At the LAK on r2SCAN geometries level, an O atom (bonded to 2 Ga and 1 Zn; 3.33 Å from the defect) at an O vacancy holding one H (charge -1; as H on metal; the missing O was bonded to 1 Ga and 3 Zn; nearest metals Zn at 2.0 Å, Ga at 2.2 Å, Zn at 2.5 Å, Zn at 2.5 Å and Zn at 2.7 Å) in low-density amorphous InGaZnO₄ (5.53 g/cm³) (remark: such values missed their lab check; a learned potential made the glass; it may ionize in a larger cell; metals trap two of the electrons, and in HSE06 such forms are almost never as stable as charge +1) shows a C_Q (e²qQ/h) of ¹⁷O of 5.17 MHz.